DFT results

At the DFT (PBEsol) level, GeMn3 in Pm-3m (uniaxial [001] strain of -1.5%) shows a ρ of 8.509 g/cm^3, an average nearest-neighbor distance of 2.531 Å, a minimum first-shell coordination distance d_min of Mn of 2.531 Å, a longest Mn bond length in the first coordination shell of 2.559 Å and an average strain perpendicular to the loading direction of 0.701 %.
According to r2SCAN meta-GGA, ZrTiC2 in P-3m1 has a ρ of 5.826 g/cm^3, an average nearest-neighbor distance of 2.258 Å, an a of 3.209 Å, a cell parameter along the c axis of 15.64 Å and a Ti-site bond length averaged over the 6 nearest neighbours of 2.219 Å.
At the DFT (PBEsol) level, Os7W6 in R-3m shows a ρ of 20.50 g/cm^3, an average nearest-neighbor distance of 2.569 Å, an a of 5.062 Å, a cell parameter along the c axis of 26.66 Å and an average distance from the Os site to its first coordination shell of 2.713 Å.
According to r2SCAN meta-GGA, CuO5Sr4 in I4/m has a ρ of 5.236 g/cm^3, an average nearest-neighbor distance of 2.318 Å, an a of 7.784 Å, a cell parameter along the c axis of 5.171 Å and a Sr-site bond length averaged over the 6 nearest neighbours of 2.547 Å.
At the r2SCAN meta-GGA level, AlTe6Y3 in R-3 shows a ρ of 5.362 g/cm^3, an average nearest-neighbor distance of 2.909 Å, an a of 7.494 Å, a cell parameter along the c axis of 20.23 Å and an average distance from the Y site to its first coordination shell of 3.132 Å.
At the r2SCAN meta-GGA level, PSnTe3 in P-1 shows a ρ of 5.471 g/cm^3, an average nearest-neighbor distance of 2.700 Å, an a of 8.221 Å, a lattice parameter b of 8.439 Å and a cell parameter along the c axis of 11.45 Å. When PSnTe3 (phase not stated) is measured, the density is 6.18 g/cm³.
According to DFT (PBEsol), Co9FeTi2 in P4/mmm has a ρ of 8.607 g/cm^3, an average nearest-neighbor distance of 2.466 Å, an a of 3.520 Å, a cell parameter along the c axis of 10.62 Å and a Co-site bond length averaged over the 12 nearest neighbours of 2.494 Å.
At the DFT (PBEsol) level, CoCuFe2Ni in P4mm shows a ρ of 8.955 g/cm^3, an average nearest-neighbor distance of 2.470 Å, an a of 2.485 Å, a cell parameter along the c axis of 17.60 Å and a Cu-site bond length averaged over the 12 nearest neighbours of 2.509 Å.
According to r2SCAN meta-GGA, AlIn2N5Sc2 in R3m (ordered, space group R3m, 12% unlike pairs) has a ρ of 6.114 g/cm^3, an average nearest-neighbor distance of 2.223 Å, an a of 3.184 Å and a cell parameter along the c axis of 77.33 Å.
At the DFT (PBEsol) level, GaMnRh2 in Fm-3m shows a ρ of 10.22 g/cm^3, an average nearest-neighbor distance of 2.593 Å, an a of 5.989 Å and a Rh-site bond length averaged over the 8 nearest neighbours of 2.593 Å.
At the DFT (PBEsol) level, Cu5Hg in Cmmm shows a ρ of 11.21 g/cm^3, an average nearest-neighbor distance of 2.545 Å, an a of 3.716 Å, a lattice parameter b of 11.08 Å, a cell parameter along the c axis of 3.730 Å and an average distance from the Cu site to its first coordination shell of 2.745 Å.
At the r2SCAN meta-GGA level, MgO2Sc6Zn in Fm-3m ((110) plane strained biaxially by +0.8%) shows a ρ of 3.736 g/cm^3, an average nearest-neighbor distance of 2.393 Å, a minimum first-shell coordination distance d_min of Zn of 3.109 Å, a longest Zn bond length in the first coordination shell of 3.145 Å and a lattice strain Δd/d0 of the (110) planes of -0.356 %.
According to r2SCAN meta-GGA, AsLaPt5 in P4/mmm has a ρ of 15.70 g/cm^3, an average nearest-neighbor distance of 2.656 Å, an a of 4.138 Å, a cell parameter along the c axis of 7.346 Å and a La-site bond length averaged over the 12 nearest neighbours of 2.982 Å.
According to r2SCAN meta-GGA, Zr4RuN4 in I4/m has a ρ of 7.522 g/cm^3, an average nearest-neighbor distance of 2.193 Å, an a of 7.127 Å, a cell parameter along the c axis of 4.537 Å and a Ru-site bond length averaged over the 4 nearest neighbours of 2.276 Å.
At the r2SCAN meta-GGA level, BGaV4 in P4/mcc shows a ρ of 6.469 g/cm^3, an average nearest-neighbor distance of 2.260 Å, an a of 5.575 Å, a cell parameter along the c axis of 4.697 Å and a V-site bond length averaged over the 2 nearest neighbours of 2.243 Å.
According to r2SCAN+D3(BJ), SSe3W2 in P3m1 has a ρ of 8.874 g/cm^3, an average nearest-neighbor distance of 2.490 Å, an a of 3.265 Å, a cell parameter along the c axis of 12.90 Å and a W-site bond length averaged over the 6 nearest neighbours of 2.499 Å.